Simulation summary

Crystal  Case  Functional  Highest occupied level of the slab (after the step, with any gaseous product gone, relative to vacuum) [eV]  Lowest unoccupied level of the slab (after the step, with any gaseous product gone, relative to vacuum) [eV]  Change in the cell's outward dipole (after the step, with any gaseous product gone, from the surface before the step) [e Å]
(101) face of α-cristobalite (SiO2) bearing 4.9 single silanols (≡Si–OH) per square nanometre  reaction O-H* + AlH3(NEtMe2) → O-AlH2(NEtMe2)* + H2 (first ligand exchange), simulation box cross-sectional area: 1.63 nm2  r2SCAN+rVV10  -6.80  -0.86  0.69